DFT results

r²SCAN+D3(BJ) predicts that ordered Al$_{0.25}$Ga$_{0.75}$Te$_{0.375}$Se$_{0.375}$S$_{0.25}$ (Pm, no. 6) (3 GPa) has a mean atomic volume of 24.0 Å³ per atom.
DFT (PBE) predicts that ordered Cd$_{0.5}$Mg$_{0.5}$Te (P3m1, no. 156) has a ρ of 4.631 g/cc, a ⟨d$_{NN}$⟩ of 2.829 Å, a lattice parameter a of 4.633 Å, a lattice parameter c of 7.561 Å and an avg. NN distance at the Mg site (4 neighbors) of 2.821 Å.
PET-OMat-S (machine-learned potential) gives a sheet of InSe a softest optical mode frequency at q = 0 (negative if unstable) of 31.16 cm^-1.
DFT-LDA gives ScGe$_{2}$SbTe$_{5}$ (P3m1, no. 156) (+1% biaxial strain parallel to (10-10)) a directionally averaged hole effective mass (harmonic mean) of 0.178 m_e.
PET-OMat-S (machine-learned potential) predicts that ordered W$_{0.375}$Mo$_{0.625}$N (C2/m, no. 12) (-1% uniaxial strain parallel to [001]) has an energy relative to the unstrained structure of 1.290 meV atom⁻¹ and a longitudinal stress in uniaxial tension (+) or compression (−) of -4.290 GPa.
DFT (PBE) predicts that Cr$_{2}$CsO$_{6}$ (Fd-3m, no. 227) has a mean atomic volume of 13.3 Å³ per atom.
r2SCAN meta-GGA predicts that IrRuSi$_{4}$ (P4/mmm, no. 123) has a near-Fermi-level density of states (DOS, window half-width ≈ 0.2 eV) of 0.541 states/eV per atom.
HSE06 hybrid DFT gives BaPbSn2O6 (I4mm) a calculated energy band gap of 2.54 eV.
mBJ predicts that Zn$_{3}$CaO$_{4}$ (Amm2, no. 38) (+2% biaxial (010) strain at constant perpendicular cell length) has an average electron effective mass of 0.40 m_e.
LAK predicts that M'-TaLuO$_{4}$ (P2/c, no. 13) has a directionally averaged hole effective mass (harmonic mean) of 2.051 m_e.
DFT (PBE) gives IrPdSi2 (Pmm2) a transverse wave speed c$_{T}$ in a polycrystalline solid of 2.725 km s⁻¹ and a Debye temperature from elastic constants of 376.2 K.
DFT (PBEsol) predicts that NbSiCSn (Cm, no. 8) (0.5 GPa) has a mean atomic volume of 16.0 Å³ per atom.
PBE+U predicts that SnTi$_{2}$Pb$_{3}$O$_{9}$ (Pm, no. 6) (+2% biaxial (001) strain at constant perpendicular cell length) (remark: doubtful) has an average electron effective mass of 1.00 m_e.
DFT (PBEsol) predicts that Al$_{5}$Cu (P-3m1, no. 164) has a near-Fermi-level density of states (DOS, window half-width ≈ 0.4 eV) of 0.366 states/eV per atom.
DFT-LDA predicts that NbW3S4Se4 (Pm) has a formation energy of -0.89 eV per atom.
DFT (PBEsol) predicts that Ge2SiN4 (Pm) has a mean atomic volume of 11.7 Å³ per atom.
DFT-LDA gives BAlNSb (Pmm2) (at 12 GPa) a mean atomic volume of 12.8 Å³ per atom.
DFT-LDA gives PrO2 (Fm-3m) a near-Fermi-level density of states (DOS, window half-width ≈ 0.2 eV) of 3.583 states/eV per atom and an average band velocity magnitude at E$_{F}$ of 0.256 10⁵ m/s.
RPBE predicts that ZrNbMoN3 (P21/m) has a near-Fermi-level density of states (DOS, window half-width ≈ 0.4 eV) of 0.210 states/eV per atom.
DFT (PBE) predicts that orthorhombic BiF$_{3}$ (-3% biaxial strain parallel to (001)) (remark: doubtful) has an average electron effective mass of 1.16 m_e.
DFT (PBEsol) gives a sheet of Zr$_{3}$S$_{2}$Se$_{4}$ (same cell size and shape as Sn$_{3}$S$_{2}$Se$_{4}$) (remark: doubtful) a CBM depth below vacuum of 5.13 eV.
GFN1-xTB (tight binding) predicts that MoTiS$_{3}$Se (P3m1, no. 156) (-0.75% biaxial strain parallel to (0001)) (remark: doubtful: it relaxed to a cell whose proportions differ from the given one's by over 8%) has a mean atomic volume of 17.9 Å³ per atom.
AM05 predicts that CO2 (P6222) (at 9 GPa) (remark: doubtful) has a directionally averaged hole effective mass (harmonic mean) of 1.633 m_e.
PET-OMat-S (machine-learned potential) gives Fe3PtNi8 (Pmmm) a softest optical mode frequency at q = 0 (negative if unstable) of 93.73 cm^-1.